Simulation summary

| compound | symmetry | method | formation energy referenced to the R3m phases of CdHg3Se3Te and CdHg3S3Te [meV/atom] |
|---|---|---|---|
| ordered Cd0.25Hg0.75Se0.5S0.25Te0.25 | Cm, monoclinic | HSE06 | 2.399 |